DFT results

Compound, Space group, System, Method, Remark, Transition level above valence band (+1/-1) [eV], Transition level below conduction band (+1/-1) [eV]
monoclinic BiSbTe3, P2/m, "interstitial Cl (Cl_i), an ordered alloy", DD-RSH-CAM, "an unsure finite-size correction; a lower state may be missing; spin-orbit coupling matters here, and is left out; this method missed its lab check", 0.16, 0.31